Compound, Case, Method, Shortest N–Rh bond length between adsorbate and surface [Å], Length of the N–H bond in the adsorbed state [Å]
NH2 on PF3/Rh(111) at a precoverage of 3.0 PF3/nm², 1.01 nm² cell, rev-vdW-DF2, 2.06, 1.03